Simulation summary

| Crystal | Case | Theory | Remark | In 1s BE shift (initial state only) vs. mean In BE of the defect-free film [eV] | In 1s binding energy shift in the initial-state approximation, relative to the same atom without the defect [eV] |
|---|---|---|---|---|---|
| amorphous InGaZnO$_{4}$ | In atom (bonded to 5 O; 3.28 Å from the defect) at interstitial H (charge -1; as a hydroxyl; nearest metals Ga at 2.5 Å, In at 2.6 Å, Zn at 2.8 Å, Zn at 2.9 Å and In at 3.1 Å) | r2SCAN | not checked against measurements; a learned potential made the glass; it may ionize in a larger cell; metals trap two of the electrons, and in HSE06 such forms are almost never as stable as charge +1; without the cell's charged background, about 0.2 eV higher per unit of positive charge; with the core hole its sign may differ | -0.15 | 0.18 |